DFT results

Formula & Space group & Case & Functional & Remark & Principal component of A(¹⁷⁷Hf) with the smallest absolute value [MHz] & ¹⁷⁷Hf principal hyperfine coupling constant (middle by magnitude) [MHz] & Principal component of A(¹⁷⁷Hf) with the largest absolute value [MHz] \\
\hline
monoclinic HfO2 & P21/c & C on O's site next to Zr on Hf's site, charge +1, spin 1/2, on the O site with 3 Hf at a mean 2.08 Å, about C1 symmetry, nucleus: Hf with 6 O at 2.07 to 2.25 Å and 1 C at 2.21 Å, 2.21 Å from the atom with the most spin & HSE06 hybrid DFT & the isotropic part lacks core polarization & -9.93 & -14.3 & -15.5 \\